First-principles data

Within DFT (PBEsol), Co1 La2 [R-3m, rhombohedral] is found to have a density of states within about 0.4 eV of the Fermi energy of 0.961 states/eV per atom.